{"compound": "reaction IrCp(CO)2* + O* → IrCp(CO)* + CO2* on Ir(211) precovered with 7.7 O per nm²", "system": "supercell area of 1.82 nm²", "method": "harmonic transition-state theory on rev-vdW-DF2", "remark": "this method missed its lab check on clean surfaces' barriers; an adsorbed state may be short-lived; the barrier may be too low, as DFT didn't follow the whole path; DFT didn't follow the whole path; may be too fast, as any rise to the separated fragments isn't counted", "log10 of the forward rate constant in s⁻¹ (200 °C, per site at unit coverages)": -6.5, "log10 of the forward rate constant in s⁻¹ (300 °C, per site at unit coverages)": -3.1, "log10 of the forward rate constant in s⁻¹ (400 °C, per site at unit coverages)": -0.7}
{"compound": "clean GaP(110) surface", "system": "recoil ejection of P from the surface, 11.29 eV primary knock-on atom P, 2.13 Å deeper than the outermost atom, 4 P–Ga bonds to the slab, directed along the normal toward vacuum, 1.25 nm² cell, 0 K, one simulation", "method": "r2SCAN molecular dynamics", "kinetic energy of the P along the normal (at 6.54 fs) [eV]": 10.05, "kinetic energy of the P along the normal (at 13.72 fs) [eV]": 7.46, "kinetic energy of the P along the normal (at 21.58 fs) [eV]": 5.60, "kinetic energy of the P along the normal (at 30 fs) [eV]": 4.25, "kinetic energy of the P along the normal (at 41.14 fs) [eV]": 3.11, "kinetic energy of the P along the normal (at 52.16 fs) [eV]": 2.69}
{"compound": "a (111) superlattice of rock-salt MgO and ZnO", "system": "3 and 1 cation planes in turn, stress-free, space group R-3m", "method": "DD-PBE0 on r2SCAN+rVV10 geometries", "remark": "not checked against measurements", "computed band gap [eV]": 6.36}
{"compound": "clean NiSi(010) surface (indexed in Pnma with b as the shortest axis)", "system": "surface Si atom (bonded to 4 Ni and Si, and to N of the adsorbate; 0.1 Å above the adsorbate-free surface's top heavy atom; one of 2 alike) beside intact adsorbed Hf(NEtMe)4, surface concentration Γ = 0.44 nm⁻²", "method": "r2SCAN on r2SCAN+rVV10 geometries", "remark": "the thin slab distorts; the surface is metastable, as it has a lower form", "Bader charge of Si (ground state) [e]": 0.76, "Bader charge of Si (with the core hole, counting its charge) [e]": 0.02, "range of the initial-state Si 2p3/2 shifts over the like atoms (highest less lowest) [eV]": 0.07}
{"compound": "amorphous In-Ga-O with In:Ga = 2:1", "system": "O atom (bonded to 2 In and 1 Ga; 3.36 Å from the defect) at an O vacancy holding two H (charge 0; as two H on metals; the missing O was bonded to 2 In and 1 Ga; nearest metals Ga at 1.9 Å, In at 2.0 Å, In at 2.1 Å, In at 3.4 Å and In at 3.8 Å)", "method": "LAK on r2SCAN geometries", "remark": "such values missed their lab check; a learned potential made the glass; the structure isn't a minimum in HSE06; includes a lasting rearrangement of the glass", "quadrupole coupling C_Q of ¹⁷O [MHz]": 4.24}
{"compound": "Y-V co-doped m-HfO2 (P21/c), 9.38 cat% Y and 9.38 cat% V", "system": "zero stress, one Hf26Y3V3O64 special quasirandom structure (SQS)", "method": "r2SCAN+rVV10", "remark": "not checked against measurements", "energy relative to the polar Pca21 phase [meV per formula unit]": -14.6}
{"compound": "EtOH adsorbed on TiN(111), with a full layer of F in the places of the next N", "system": "coverage 1.08 per nm², intact", "method": "r2SCAN+rVV10", "remark": "not checked against measurements; an idealized termination", "adsorption energy (negative if bound) [eV]": -0.29}
{"compound": "near-interfacial V_O center in the Al2O3 (amorphous)/β-Ga2O3(-201) stack", "system": "5.0 Å into the a-Al2O3 from interface 1", "method": "r2SCAN meta-GGA", "remark": "one site in one model; shallow levels aren't counted; a lower structure may be missing", "stable charge across the gap of β-Ga2O3 [e]": 2}
{"compound": "gaseous Al(OAc)2", "system": "name: bis(acetato)aluminium", "method": "G0W0@ωB97X-D3(BJ)//ωB97X-D3(BJ)", "remark": "not checked against measurements", "binding energy of occupied level 13 (counted from the highest, with levels of like energy grouped) [eV]": 18.8, "binding energy of occupied level 14 (counted from the highest, with levels of like energy grouped) [eV]": 19.3, "binding energy of occupied level 15 (counted from the highest, with levels of like energy grouped) [eV]": 24.7, "binding energy of occupied level 16 (counted from the highest, with levels of like energy grouped) [eV]": 30.7, "binding energy of occupied level 17 (counted from the highest, with levels of like energy grouped) [eV]": 34.1}
{"compound": "CH2CH2OH adsorbed on Rh(111) precovered with 2.5 Me-amd per nm²", "system": "1.57 nm² cell, Me-amd: N,N'-dimethylacetamidinate", "method": "optB88-vdW//rev-vdW-DF2", "remark": "the same calculation in rev-vdW-DF2 missed its lab check on clean surfaces", "formation energy (against CH4(g), H2O(g) and H2(g)) [eV]": 1.43}
{"compound": "Mo", "space_group": "Im-3m", "system": "Cu-Cl pair (Cu on Mo's site and Cl on Mo's site), 108-site supercell, 2.60 Å apart, on lattice sites 2.73 Å apart, sharing 1 host neighbour", "method": "r2SCAN meta-GGA", "change in the relaxation volume on pairing [Å³]": 1.8, "largest displacement of a host atom [Å]": 0.07, "Bader charge of Cu [e]": -0.34, "shortest Cu-Mo distance [Å]": 2.57, "displacement of Cu off the lattice site [Å]": 0.24, "Bader charge of Cl [e]": -0.76}
{"compound": "freestanding monolayer 2H-MoTe2 with CH3 at the Te site", "method": "HSE06 hybrid DFT", "highest stable charge [e]": 1, "lowest stable charge [e]": -1}
{"compound": "gaseous Ru(EtCp)", "system": "name: (ethylcyclopentadienyl)ruthenium", "method": "G0W0@ωB97X-D3(BJ)//ωB97X-D3(BJ)", "remark": "not checked against measurements", "binding energy of occupied level 1 (counted from the highest, with levels of like energy grouped) [eV]": 5.5, "binding energy of occupied level 2 (counted from the highest, with levels of like energy grouped) [eV]": 6.6, "binding energy of occupied level 3 (counted from the highest, with levels of like energy grouped) [eV]": 7.0, "binding energy of occupied level 4 (counted from the highest, with levels of like energy grouped) [eV]": 7.1, "binding energy of occupied level 5 (counted from the highest, with levels of like energy grouped) [eV]": 7.5, "binding energy of occupied level 6 (counted from the highest, with levels of like energy grouped) [eV]": 9.1}
{"compound": "initially bare ZrN(100), after adsorbing 2.4 Cl per nm²", "system": "reaction 1/2 Cl2(g) → Cl(surface), 0.84 nm² cell", "method": "rev-vdW-DF2//r2SCAN+rVV10", "remark": "not checked against measurements", "mean reaction energy (from zero up to this coverage) [eV]": -3.06, "mean reaction energy (from 1.2 per nm² up to this coverage) [eV]": -2.97}
{"compound": "β-Si3N4(0001) with 6.0 NH2 and 6.0 NH per nm²", "system": "reaction Si-N-H* + AlCl3 → Si-N-AlCl2* + HCl (next cycle's ligand exchange; following N-H* + SiCl4 → N-SiCl3* + HCl and then N-SiCl3* + NH3 → N-SiCl2(NH2)* + HCl and then N-SiCl2(NH2)* + NH3 → N-SiCl(NH2)2* + HCl and then N-SiCl(NH2)2* + NH3 → N-Si(NH2)3* + HCl; the grafted Si is bonded to one NH of the surface), 1.50 nm² cell", "method": "transition-state theory on rev-vdW-DF2//r2SCAN+rVV10", "remark": "r2SCAN+rVV10 missed its lab check on barriers; the products lie above the transition state", "log10 of the rate constant of crossing the barrier in s⁻¹ (from the adsorbed state, 100 °C)": 2.1, "log10 of the rate constant of crossing the barrier in s⁻¹ (from the adsorbed state, 200 °C)": 4.2, "log10 of the rate constant of crossing the barrier in s⁻¹ (from the adsorbed state, 300 °C)": 5.6, "log10 of the rate constant of crossing the barrier in s⁻¹ (from the adsorbed state, 400 °C)": 6.6}
{"compound": "Hf0.25Zr0.75O2:Ga (Pca2₁, 12.5% cation-site substitution, 3.12% of O sites vacant for charge balance)", "system": "zero stress, one Zr21Hf7Ga4O62 special quasirandom structure (SQS)", "method": "r2SCAN+rVV10", "remark": "the polar phase is strongly distorted", "mean Bader charge of Ga [e]": 2.00, "mean Bader charge of Zr [e]": 2.68, "mean Bader charge of Hf [e]": 2.72, "mean Bader charge of O [e]": -1.34}